Relaxed structures from a DFT study of these cases, among others:
- the reaction AlI* + F* + HI(g) → AlI2* + HF(g) at a top Al atom (originally bonded to 6 F) on α-AlF3(01-12) at its sixfold site
- the reaction AlI2* + F* → Al vacancy + AlFI2(g) at a top Al atom (originally bonded to 6 F) on α-AlF3(01-12) at its sixfold site
- the reaction Al* + 3 F* → Al vacancy + AlF3(g) at a top Al atom (originally bonded to 6 F) on α-AlF3(01-12) at its sixfold site
- the reaction Al* + 3 F* + 2 HI(g) → Al vacancy + AlFI2(g) + 2 HF(g) at a top Al atom (originally bonded to 6 F) on α-AlF3(01-12) at its sixfold site
- the vacancy left by removing a top Al atom (originally bonded to 6 F) and 3 F on α-AlF3(01-12) at its sixfold site
- the etch reaction AlF3(s) + 2 HI(g) → AlFI2(g) + 2 HF(g) of bulk AlF3 (R-3c)
- gaseous AlFI2
- the reaction AlI* + F* + SiI4(g) → AlI2* + SiFI3(g) at a top Al atom (originally bonded to 6 F) on α-AlF3(01-12) at its sixfold site

They can include metastable forms and reference structures, such as a clean host or a free molecule. Learned potentials proposed many of the starting structures, and made any amorphous part.

A slab (Al48F142I2), relaxed in r2SCAN+rVV10 with the first 56 atoms held:
192
Lattice="13.872 0 0 0.5614 13.8607 0 0 0 30" pbc="T T F"
F 6.68 0.451 6
F 13.616 0.451 6.001
F 3.353 3.916 6
F 10.285 3.914 6.001
F 6.958 7.379 6.001
F 13.898 7.383 6
F 3.633 10.847 6
F 10.57 10.849 6
F 1.965 0.369 7.363
F 8.901 0.369 7.363
F 3.991 1.794 7.396
F 10.927 1.794 7.397
F 5.574 3.834 7.363
F 12.509 3.834 7.362
F 0.663 5.26 7.395
F 7.6 5.259 7.396
F 2.246 7.3 7.363
F 9.181 7.299 7.362
F 4.272 8.725 7.396
F 11.207 8.725 7.395
F 5.854 10.765 7.363
F 12.791 10.765 7.363
F 0.944 12.19 7.396
F 7.88 12.19 7.396
Al 0.153 0.141 7.579
Al 7.089 0.141 7.579
Al 3.762 3.606 7.579
Al 10.697 3.606 7.58
Al 0.434 7.072 7.579
Al 7.37 7.071 7.579
Al 4.042 10.536 7.579
Al 10.978 10.537 7.579
Al 3.605 0.18 7.966
Al 10.541 0.18 7.967
Al 0.277 3.646 7.966
Al 7.214 3.645 7.967
Al 3.886 7.111 7.966
Al 10.822 7.111 7.965
Al 0.559 10.576 7.966
Al 7.494 10.576 7.966
F 6.93 1.913 8.076
F 13.866 1.913 8.076
F 2.002 3.298 8.083
F 8.938 3.297 8.086
F 3.603 5.378 8.076
F 10.539 5.378 8.075
F 5.611 6.763 8.085
F 12.546 6.763 8.082
F 7.211 8.843 8.075
F 14.147 8.843 8.077
F 2.283 10.227 8.084
F 9.219 10.228 8.083
F 3.883 12.308 8.076
F 10.819 12.308 8.077
F 5.891 13.693 8.084
F 12.827 13.693 8.084
F 4.137 3.337 9.417
F 11.06 3.347 9.444
F 0.811 6.804 9.423
F 7.748 6.805 9.42
F 4.42 10.269 9.418
F 11.345 10.276 9.445
F 1.088 13.728 9.422
F 8.03 13.732 9.422
F 3.301 0.606 9.616
F 10.245 0.574 9.626
F 6.908 4.079 9.61
F 13.842 4.072 9.612
F 3.571 7.538 9.614
F 10.517 7.536 9.619
F 7.19 11.013 9.61
F 14.118 11 9.616
F 5.468 0.609 10.892
F 12.392 0.579 10.933
F 0.68 2.007 10.86
F 7.606 2.014 10.865
F 2.132 4.064 10.868
F 9.068 4.065 10.927
F 4.273 5.484 10.878
F 11.219 5.478 10.879
F 5.736 7.536 10.877
F 12.675 7.527 10.888
F 0.955 8.943 10.881
F 7.883 8.95 10.863
F 2.414 10.998 10.87
F 9.354 10.994 10.929
F 4.566 12.413 10.875
F 11.499 12.397 10.921
Al 0.286 0.273 11.135
Al 7.217 0.279 11.138
Al 3.877 3.742 11.133
Al 0.553 7.201 11.141
Al 7.489 7.21 11.136
Al 4.161 10.673 11.134
Al 10.825 3.742 11.192
Al 11.105 10.662 11.181
Al 3.756 0.281 11.35
Al 0.421 3.738 11.346
Al 7.345 3.748 11.335
Al 4.023 7.213 11.349
Al 0.703 10.671 11.346
Al 7.624 10.678 11.335
Al 10.677 0.262 11.377
Al 10.962 7.194 11.36
F 3.49 2.041 11.616
F 10.416 2.022 11.605
F 5.588 3.417 11.582
F 12.552 3.393 11.601
F 7.09 5.514 11.603
F 14.041 5.502 11.615
F 2.271 6.885 11.612
F 9.204 6.888 11.609
F 3.768 8.977 11.613
F 10.717 8.963 11.644
F 5.872 10.348 11.591
F 12.828 10.338 11.619
F 7.374 12.443 11.608
F 14.333 12.435 11.62
F 2.566 13.806 11.609
F 9.487 13.801 11.614
F 6.97 0.739 12.892
F 13.881 0.757 12.865
F 3.584 4.205 12.872
F 10.599 4.234 12.921
F 7.191 7.683 12.869
F 14.122 7.668 12.877
F 3.868 11.143 12.874
F 7.658 3.449 13.041
F 7.959 10.395 13.046
F 10.84 11.127 12.952
F 4.176 0.001 13.063
F 0.843 3.458 13.055
F 4.411 6.943 13.067
F 11.344 6.899 13.078
F 1.119 10.406 13.061
F 11.546 13.762 13.14
F 11.242 2.127 14.009
F 12.96 11.049 14.344
F 2.181 0.646 14.382
F 4.307 2.143 14.404
F 5.72 4.122 14.449
F 12.721 4.099 14.393
F 0.994 5.605 14.378
F 7.853 5.605 14.362
F 2.407 7.587 14.432
F 11.586 8.974 14.391
F 4.559 9.08 14.401
F 8.227 12.538 14.374
F 1.25 12.556 14.422
Al 0.454 0.437 14.498
Al 7.344 0.405 14.545
Al 3.989 3.883 14.522
Al 0.667 7.334 14.522
Al 7.592 7.335 14.518
F 9.339 7.538 14.464
Al 4.267 10.813 14.524
F 6.012 11.048 14.46
F 9.112 0.682 14.642
Al 10.978 3.818 14.641
Al 11.239 10.659 14.592
Al 3.93 0.397 14.901
Al 10.926 0.618 14.891
F 9.243 3.524 14.886
Al 0.581 3.875 14.901
Al 7.488 3.862 14.872
Al 4.17 7.331 14.911
Al 11.12 7.257 14.926
F 9.537 10.297 14.914
Al 0.84 10.79 14.887
Al 7.785 10.765 14.872
F 12.667 0.15 15.023
F 5.719 0.046 15.098
F 0.318 2.063 15.132
F 7.154 2.052 15.124
F 2.379 3.539 15.096
F 3.841 5.534 15.123
F 5.962 7.002 15.088
F 12.934 6.955 15.109
F 0.514 8.991 15.11
F 7.421 8.977 15.123
F 2.64 10.486 15.095
F 4.137 12.462 15.124
F 10.797 5.5 15.175
F 3.633 0.816 16.482
F 0.324 4.312 16.484
F 7.284 4.271 16.472
F 3.902 7.767 16.492
F 10.866 7.767 16.492
F 0.537 11.205 16.468
F 7.613 11.222 16.462
I 11.08 12.359 16.561
I 11.16 2.351 17.001

A slab (Al48F142I2), relaxed in r2SCAN+rVV10 with the first 56 atoms held:
192
Lattice="13.872 0 0 0.5614 13.8607 0 0 0 30" pbc="T T F"
F 6.68 0.451 6
F 13.616 0.451 6.001
F 3.353 3.916 6
F 10.285 3.914 6.001
F 6.958 7.379 6.001
F 13.898 7.383 6
F 3.633 10.847 6
F 10.57 10.849 6
F 1.965 0.369 7.363
F 8.901 0.369 7.363
F 3.991 1.794 7.396
F 10.927 1.794 7.397
F 5.574 3.834 7.363
F 12.509 3.834 7.362
F 0.663 5.26 7.395
F 7.6 5.259 7.396
F 2.246 7.3 7.363
F 9.181 7.299 7.362
F 4.272 8.725 7.396
F 11.207 8.725 7.395
F 5.854 10.765 7.363
F 12.791 10.765 7.363
F 0.944 12.19 7.396
F 7.88 12.19 7.396
Al 0.153 0.141 7.579
Al 7.089 0.141 7.579
Al 3.762 3.606 7.579
Al 10.697 3.606 7.58
Al 0.434 7.072 7.579
Al 7.37 7.071 7.579
Al 4.042 10.536 7.579
Al 10.978 10.537 7.579
Al 3.605 0.18 7.966
Al 10.541 0.18 7.967
Al 0.277 3.646 7.966
Al 7.214 3.645 7.967
Al 3.886 7.111 7.966
Al 10.822 7.111 7.965
Al 0.559 10.576 7.966
Al 7.494 10.576 7.966
F 6.93 1.913 8.076
F 13.866 1.913 8.076
F 2.002 3.298 8.083
F 8.938 3.297 8.086
F 3.603 5.378 8.076
F 10.539 5.378 8.075
F 5.611 6.763 8.085
F 12.546 6.763 8.082
F 7.211 8.843 8.075
F 14.147 8.843 8.077
F 2.283 10.227 8.084
F 9.219 10.228 8.083
F 3.883 12.308 8.076
F 10.819 12.308 8.077
F 5.891 13.693 8.084
F 12.827 13.693 8.084
F 4.14 3.34 9.42
F 11.076 3.337 9.425
F 0.811 6.804 9.416
F 7.749 6.806 9.417
F 4.419 10.271 9.423
F 11.367 10.269 9.415
F 1.086 13.749 9.449
F 8.022 13.754 9.445
F 3.291 0.597 9.621
F 10.258 0.598 9.624
F 6.896 4.061 9.614
F 13.824 4.054 9.613
F 3.567 7.539 9.613
F 10.503 7.528 9.613
F 7.178 10.997 9.611
F 14.118 11 9.615
F 2.121 4.062 10.847
F 5.457 0.603 10.887
F 12.405 0.603 10.923
F 7.604 2.014 10.934
F 9.065 4.065 10.864
F 4.268 5.487 10.878
F 11.203 5.475 10.893
F 5.732 7.539 10.867
F 12.666 7.529 10.87
F 0.95 8.945 10.87
F 7.891 8.946 10.864
F 2.409 10.99 10.887
F 9.355 10.992 10.855
F 4.559 12.414 10.885
F 11.519 12.412 10.912
F 0.659 2.008 10.951
Al 3.873 3.745 11.135
Al 10.809 3.736 11.141
Al 0.549 7.211 11.129
Al 7.483 7.214 11.131
Al 4.168 10.675 11.139
Al 11.1 10.666 11.124
Al 0.277 0.265 11.188
Al 7.206 0.273 11.195
Al 0.41 3.755 11.34
Al 7.345 3.754 11.344
Al 4.021 7.215 11.347
Al 10.953 7.205 11.346
Al 0.696 10.668 11.348
Al 7.639 10.673 11.341
Al 3.755 0.284 11.364
Al 10.691 0.28 11.372
F 3.488 2.048 11.615
F 10.429 2.039 11.625
F 5.589 3.432 11.609
F 12.528 3.428 11.613
F 7.088 5.523 11.59
F 14.026 5.519 11.591
F 2.265 6.889 11.609
F 9.199 6.886 11.61
F 3.77 8.978 11.615
F 10.706 8.967 11.602
F 5.884 10.341 11.607
F 12.814 10.336 11.606
F 7.383 12.42 11.606
F 14.318 12.423 11.621
F 2.558 13.816 11.641
F 9.508 13.79 11.602
F 6.864 0.664 12.926
F 3.537 4.212 12.865
F 10.494 4.168 12.894
F 7.177 7.692 12.865
F 14.108 7.679 12.863
F 10.795 11.114 12.854
F 3.862 11.151 12.869
F 13.826 0.653 12.974
F 0.821 3.547 13.045
F 7.763 3.552 13.045
F 4.155 0.025 13.085
F 11.159 0.079 13.127
F 4.416 6.944 13.064
F 11.337 6.914 13.065
F 1.047 10.384 13.077
F 8.053 10.389 13.052
F 9.035 0.806 14.023
F 5.697 4.202 14.318
F 11.505 9.059 14.334
F 2.189 0.613 14.439
F 12.622 4.08 14.381
F 0.938 5.631 14.405
F 7.87 5.656 14.407
F 2.399 7.587 14.39
F 9.337 7.59 14.422
F 4.582 9.086 14.39
F 6.033 11.056 14.369
F 1.202 12.507 14.391
F 8.211 12.539 14.354
F 4.281 2.179 14.462
Al 3.975 3.914 14.514
Al 0.657 7.359 14.508
Al 7.585 7.386 14.517
Al 4.296 10.822 14.51
Al 11.188 10.777 14.496
F 12.923 11.041 14.54
Al 0.484 0.404 14.624
Al 7.361 0.435 14.648
Al 10.88 3.914 14.557
F 11.106 2.145 14.683
Al 3.946 0.403 14.942
Al 10.538 0.41 14.884
Al 0.548 3.901 14.873
Al 7.433 3.919 14.865
Al 11.104 7.344 14.896
Al 4.165 7.352 14.902
Al 0.865 10.768 14.921
Al 7.79 10.83 14.883
F 0.304 2.125 14.975
F 7.071 2.163 14.964
F 2.663 10.469 15.049
F 10.95 12.469 14.962
F 5.702 0.075 15.14
F 2.35 3.604 15.1
F 9.239 3.63 15.113
F 3.842 5.559 15.134
F 5.962 7.05 15.101
F 12.9 7.021 15.076
F 0.52 8.985 15.13
F 7.46 9.025 15.118
F 9.587 10.447 15.108
F 4.163 12.45 15.147
F 10.792 5.554 15.162
F 7.099 4.308 16.449
F 3.607 0.806 16.521
F 0.203 4.275 16.457
F 3.856 7.795 16.474
F 10.847 7.82 16.468
F 0.682 11.107 16.538
F 7.479 11.233 16.465
I 12.652 0.085 16.572
I 8.811 0.458 17.007
